r²SCAN+rVV10 gives rhombohedral CaYNi2 (space group R3m, no. 160) an electrons per atom (filled shells, Y 4d) of 2.1, a band centre from the Fermi level (filled shells, Y 4d) of -2.05 eV, an electrons per atom (filled shells, Ni 3d) of 8.9 and a band centre from the Fermi level (filled shells, Ni 3d) of -2.25 eV.

DFT-r2SCAN gives orthorhombic ZrFe5B2 (space group Immm, no. 71) an electrons per atom (filled shells, Zr 4d) of 3.1, a band centre from the Fermi level (filled shells, Zr 4d) of -2.66 eV, an electrons per atom (filled shells, Fe 3d) of 6.7, a band centre from the Fermi level (filled shells, Fe 3d) of -2.82 eV, an electrons per atom (filled shells, B 2p) of 2.8 and a band centre from the Fermi level (filled shells, B 2p) of -3.98 eV.

DFT-r2SCAN predicts that tetragonal RaLa2PdO5 (space group P4/mbm, no. 127) has an electrons per atom (filled shells, O 2p) of 4.9 and a band centre from the valence band top (filled shells, O 2p) of -2.23 eV.

r²SCAN+U predicts that trigonal K3LiPu2O9 (space group P-3m1, no. 164) has an electrons per atom (filled shells, O 2p) of 4.6 and a band centre from the valence band top (filled shells, O 2p) of -2.08 eV.